{"compound": "monoclinic HfO₂", "system": "S replacing O complexed with F replacing O (S(O)–F(O)), charge 0, spin 1/2, on the O site with 3 Hf at a mean 2.08 Å and the O site with 3 Hf at a mean 2.08 Å, about C1 symmetry, nucleus: Hf with 7 O at 2.04 to 2.27 Å, 5.61 Å from the atom with the most spin", "method": "r²SCAN on HSE06 geometries", "remark": "hardly checked against measurements for such a metal; this charge is never the stable one; the orbital term is left out, and may be large; the isotropic part lacks core polarization", "A_iso(¹⁷⁷Hf) [MHz]": 9.85, "dipolar ¹⁷⁷Hf hyperfine coupling constant T (A∥ = a_iso + 2T) [MHz]": -0.28}